formula	space group	system	theory	calculated bandgap [eV]	observed
wurtzite BP	P6₃mc, no. 186	-2% (0001) biaxial strain	PBE	0.79	unstrained BP (F-43m): band gap = 2.0 eV (298 K)